Computed values

With LDA, we obtain for trigonal InBr₃ (indium(III) bromide) in P3̄m1 (at p = 12 GPa) a DOS at the Fermi level of 0.266 states/eV per atom and a mean carrier speed at the Fermi energy of 2.071 10⁵ m/s.